Calculated properties

Formula & Space group & Case & Theory & Remark & Result \\
\hline
Si (Fd-3m) with Mn on 3.12% of the Si sites (1.5×10²¹ cm⁻³) & - & periodic array of neutral dopants, at the undoped r2SCAN lattice, no spin-orbit coupling & r2SCAN meta-GGA & not checked against measurements; its carriers are neither clearly free nor bound; the valence band edge is ill-defined & Mn d-band center (minority spin, in the conduction band) relative to the valence band maximum 1.68 eV; bottom of the minority-spin Mn d level in the conduction band above the valence band edge 0.75 eV; top of the minority-spin Mn d level in the conduction band above the valence band edge 3.13 eV; minority-spin Mn d-level occupancy in the CB 0.0 %; Mn weight of the minority-spin Mn d level in the CB 57 % \\
diamond(111) otherwise covered with H & - & reaction NH2* → NH* + H* (decomposition of an adsorbed fragment; the group's H moves to a surface C atom that is two bonds from its site) at two neighbouring top atoms (C-NH2 and bare C), slab area 0.88 nm² per cell & rev-vdW-DF2//r²SCAN+rVV10 & r2SCAN+rVV10 missed its lab check on barriers & activation energy 1.18 eV; energy barrier in the reverse direction 1.15 eV \\
rutile titanium(IV) oxide & P4$_2$/mnm, tetragonal & $\mathrm{Co_{Ti}}$, total magnetic moment 2 μB for q = +1 and 1 μB for q = 0 & DD-r²SCAN & one charge is never the lowest (negative U); the same atoms are lower as another defect; depends on the cell's size; such values missed their lab check & E$_{em}$^vert (e⁻ capture, initial q = +1) 1.83 eV \\
Al(C$_2$H$_5$)$_3$ adsorbate on the Al termination of Al$_3$Ti(110) with an existing CH$_3$CH(CH$_3$)O adlayer (2.9 CH$_3$CH(CH$_3$)O nm⁻²) & - & cell cross-section 1.4 nm^2 & rev-vdW-DF2 & an adsorbed state may be short-lived & net charge of the adsorbed species by Bader analysis -0.27 e; adsorption-induced work function change 0.48 eV; wavenumber of the stiffest harmonic adsorbate mode 2991 cm^-1 \\
gaseous AsClBr & - & name: bromochloroarsenic & G0W0@ωB97X-D3(BJ)//ωB97X-D3(BJ) & not checked against measurements & ionization energy of occupied level 1, counted from the highest, degenerate levels grouped 8.8 eV; ionization energy of occupied level 2, counted from the highest, degenerate levels grouped 11.0 eV; ionization energy of occupied level 3, counted from the highest, degenerate levels grouped 11.2 eV; ionization energy of occupied level 4, counted from the highest, degenerate levels grouped 11.3 eV; ionization energy of occupied level 5, counted from the highest, degenerate levels grouped 11.6 eV; ionization energy of occupied level 6, counted from the highest, degenerate levels grouped 12.5 eV \\
the reaction Si2H6* → 2 SiH3* on Ni/Si-terminated NiSi(111) precovered with 1.9 dmap per nm² & - & 1.54 nm² cell, dmap: 1-dimethylamino-2-propoxide & harmonic transition-state theory on RPBE//rev-vdW-DF2 & an adsorbed state may be short-lived; the layer has a lower arrangement that the search missed; the reactant is unbound in this method, so this means little & base-10 logarithm of the forward reaction rate constant in s⁻¹ at 200 °C 5.9; base-10 logarithm of the forward reaction rate constant in s⁻¹ at 300 °C 7.0; base-10 logarithm of the forward reaction rate constant in s⁻¹ at 400 °C 7.8 \\
aluminium arsenide & F$\bar{4}$3m, cubic & uniaxial strain ⊥ (110), zero transverse strain & RPBE & not checked against measurements & theoretical strength σ$_{th}$ without Poisson contraction (uniaxial strain, first Cauchy stress peak) 13.9 GPa; critical engineering strain ε$_c$ at peak tensile stress 27 % \\
amorphous In-Ga mixed oxide with a molar In-to-Ga ratio of 1:2 & - & O atom (bonded to 3 Ga; 3.38 Å from the defect) at an O vacancy (charge +2; the missing O was bonded to 3 Ga; nearest metals Ga at 1.8 Å, Ga at 2.1 Å, Ga at 2.8 Å, In at 3.1 Å and Ga at 3.5 Å) & HSE06 on r²SCAN geometries & such values missed their lab check; a learned potential made the glass & ¹⁷O C_Q 6.38 MHz \\
single Hf atom on pristine α-Al$_2$O$_3$(0001) & - & - & GGA-PBEsol & the same calculation in r2SCAN+rVV10 missed its lab check on barriers; a lower site may have been missed; the adatom is metastable, as it's lower once it enters or rearranges the surface; it may sink or react before it hops & lowest-barrier direction's hop activation energy 1.294 eV \\
the reaction cyclo[CCCHCCH(O)CH]* → CHCCCHCCHO* on Ir(100) & - & - & rev-vdW-DF2 & this method missed its lab check & activation energy (E$_a$) relative to the adsorbed reactant state 0.67 eV \\
Cl_O-doped TiO$_2$ anatase (I41/amd) at 3.12% O-site occupancy (1.8×10^21 cm^-3) & - & neutral dopants repeated periodically, r2SCAN lattice constants of the undoped host, site symmetry m (C$_s$), SOC neglected & TASK on r²SCAN geometries & not checked against measurements; the Fermi level is uncertain & Fermi level relative to the conduction band minimum 0.410 eV \\
Ge vacancy near the SiO$_2$ interface with fully relaxed (001)-oriented Si$_{0.25}$Ge$_{0.75}$ & - & distance into Si$_{0.25}$Ge$_{0.75}$ from interface 2: 6.1 Å, first coordination shell of 3 Ge and 1 Si & TASK & one site in one model; the same calculation in HSE06 missed its lab check & trap energy E$_T$ − E$_V$ for the 0/-1 transition, with respect to the Si$_{0.25}$Ge$_{0.75}$ valence band 0.10 eV \\